Within DFT-r2SCAN, sodium triborate (NaB$_3$O$_5$) (space group Cc) is found to have a theoretical density of 2.32 g cm⁻³ and a cohesive energy of 6.27 eV per atom. As measured, (Na2O)0.25(B2O3)0.75 (alloy, amorphous) has a density of 2.266 g/cm³ (annealed glass, batch composition, Archimedes in kerosene).

Within DFT-r2SCAN, Cu$_3$SbSe$_3$ (space group R-3) is found to have a theoretical density of 6.01 g cm⁻³ and a cohesive energy of 3.25 eV per atom.

Within DFT-PBE, Er$_2$RhPt (space group P4/mmm) is found to have a theoretical density of 13.02 g cm⁻³, an energy above the convex hull of competing phases of 35 meV/atom and a density of states at the Fermi level of 0.50 per eV per atom.

Within DFT-r2SCAN, K$_4$NiO$_4$ (space group P4$_2$/nmc) is found to have a theoretical density of 2.93 g cm⁻³, an energy above the convex hull of competing phases of 32 meV/atom and a cohesive energy of 3.44 eV per atom.

Within DFT-r2SCAN, GdPt (space group I4$_1$/amd) is found to have a theoretical density of 12.81 g cm⁻³, an energy above the convex hull of competing phases of 31 meV/atom, a cohesive energy of 6.10 eV per atom and a density of states at the Fermi level of 0.59 per eV per atom.

FeCo2Ir2 (space group R-3m) was studied in DFT-r2SCAN, where its theoretical density equals 14.66 g cm⁻³, its cohesive energy equals 5.69 eV per atom and its density of states at the Fermi level equals 0.76 per eV per atom.

Ta5ReRu4 (space group R-3m) was studied in DFT-PBE, where its theoretical density equals 15.40 g cm⁻³, its energy above the convex hull of competing phases equals 12 meV/atom, its cohesive energy equals 7.87 eV per atom and its density of states at the Fermi level equals 0.86 per eV per atom.

Within r2SCAN+rVV10, beta-gallium telluride is found to have a theoretical density of 5.38 g cm⁻³, an energy above the convex hull of competing phases of -83 meV/atom and a cohesive energy of 3.18 eV per atom. In experiments on GaTe (monoclinic, C2/m), the density is 5.44 g/cm³.

Within r2SCAN+rVV10, SrThBr$_6$ (space group Pmma) is found to have a theoretical density of 5.57 g cm⁻³, an energy above the convex hull of competing phases of 32 meV/atom and a cohesive energy of 4.26 eV per atom.

Within DFT-r2SCAN, CaFeOSe (space group Cmc2$_1$) is found to have a theoretical density of 4.22 g cm⁻³, an energy above the convex hull of competing phases of 45 meV/atom and a cohesive energy of 4.86 eV per atom.

Within r2SCAN+rVV10, 1T-tantalum diselenide is found to have a theoretical density of 8.48 g cm⁻³, a cohesive energy of 5.49 eV per atom and a density of states at the Fermi level of 0.53 per eV per atom. Experiment gives it a density of 8.569 g/cm³ (1T).

EuHgSn (space group P6$_3$mc) was studied in DFT-r2SCAN, where its theoretical density equals 9.43 g cm⁻³, its energy above the convex hull of competing phases equals -55 meV/atom, its cohesive energy equals 2.62 eV per atom and its density of states at the Fermi level equals 0.14 per eV per atom.

Within DFT-r2SCAN, Li$_3$CdNb$_2$O$_4$ (space group R-3m) is found to have a theoretical density of 5.59 g cm⁻³, a cohesive energy of 5.09 eV per atom and a density of states at the Fermi level of 0.115 per eV per atom.

LaMnCoSi2 (space group I-4m2) was studied in DFT-r2SCAN, where its theoretical density equals 5.96 g cm⁻³, its energy above the convex hull of competing phases equals 27 meV/atom, its cohesive energy equals 4.86 eV per atom and its density of states at the Fermi level equals 0.17 per eV per atom.

L10 CuAu was studied in DFT-r2SCAN, where its theoretical density equals 14.89 g cm⁻³, its cohesive energy equals 3.71 eV per atom and its density of states at the Fermi level equals 0.28 per eV per atom. In experiments on CuAu (tetra-auricupride, P4/mmm), the density is 15.03 g/cm³.

Within DFT-r2SCAN, ordered Ba0.5Sr0.5HfO3 (space group Pmma) is found to have a theoretical density of 7.95 g cm⁻³, an energy above the convex hull of competing phases of 11 meV/atom and a cohesive energy of 7.00 eV per atom.

YSeCl (space group Pnma) was studied in r2SCAN+D3, where its theoretical density equals 5.12 g cm⁻³ and its energy above the convex hull of competing phases equals 41 meV/atom.

Within DFT-r2SCAN, AgScS2 (space group R3m) is found to have a theoretical density of 4.32 g cm⁻³, an energy above the convex hull of competing phases of -7 meV/atom and a cohesive energy of 4.63 eV per atom.

Within DFT-PBE, ScSCl (space group Pmmn) is found to have a theoretical density of 2.29 g cm⁻³, an energy above the convex hull of competing phases of -6 meV/atom and a cohesive energy of 4.92 eV per atom.

Within DFT-r2SCAN, La2O3 (space group R-3m) is found to have a theoretical density of 5.56 g cm⁻³ and a cohesive energy of 6.73 eV per atom. Experimentally, La2O3 (P-3m1) has a density of 6500 kg/m³, or 6.5 g/cm³ and a cohesive energy of 6.98 eV per atom (atomization enthalpy at 298 K, from measured heats, thermochemical cycle).

iron(II) bromide (FeBr$_2$) (space group R-3m) was studied in r2SCAN+rVV10, where its theoretical density equals 4.77 g cm⁻³ and its cohesive energy equals 3.33 eV per atom. In experiments on FeBr2 (CdI2 type, P-3m1), the density is 4.64 g/cm³. In experiments on FeBr2 (P-3m1), the cohesive energy is 3.09 eV per atom (heats of formation).

La$_2$MgH$_2$ (space group I4/mmm) was studied in r2SCAN+D3, where its theoretical density equals 4.63 g cm⁻³, its energy above the convex hull of competing phases equals 33 meV/atom and its density of states at the Fermi level equals 0.58 per eV per atom.

Within optB86b-vdW, PbHgF$_4$ (space group Pmc2$_1$) is found to have a theoretical density of 9.20 g cm⁻³ and an energy above the convex hull of competing phases of -7 meV/atom.

Within DFT-r2SCAN, LiPdBe (space group P4mm) is found to have a theoretical density of 5.20 g cm⁻³, a cohesive energy of 3.49 eV per atom and a density of states at the Fermi level of 0.30 per eV per atom.